Calculated properties

formula; space group; method; remark; m_e* [mₑ]
Sr₂HgP₂; I4/mmm, No. 139; DFT-r2SCAN; -; 0.94
FrK₃I₄; Cmmm, No. 65; HISS+SOC; -; 0.34
CsVCl₆; F4̄3m, No. 216; DFT-r2SCAN; doubtful; 2.77
Rb₂SiH₆; Fm3̄m, No. 225; DFT (LDA); -; 0.42
SnPbSi₂O₈; C2/m, No. 12; r²SCAN+rVV10; -; 0.27
Al₅P₄As; I4̄m2, No. 119; DFT-PBEsol; doubtful; 0.32
YScGe₂O₇; C2, No. 5; DFT-PBEsol; -; 0.47
Ca₂MgSe₃; P3̄m1, No. 164; HLE17; -; 0.56
Ca₂PdSe; R3̄m, No. 166; WC; -; 0.11
Lu2CN2O2; P63/mmc; revTPSS; -; 0.60
Ga₄PAs₂Sb; P4̄m2, No. 115; DFT (LDA); -; 0.03
Ca₃PbF₈; Pm3̄m, No. 221; DFT-PBEsol; -; 1.08
Li₃TaS₃Te; R3m, No. 160; r²SCAN-L; doubtful; 1.96
BaSnN₂; I4̄2d, No. 122; DFT-r2SCAN; -; 0.32
Sc₆InAlN₈; R3m, No. 160; DFT-r2SCAN; -; 0.43
SrCaSc4O8; F-43m; r²SCAN+D3(BJ); -; 0.88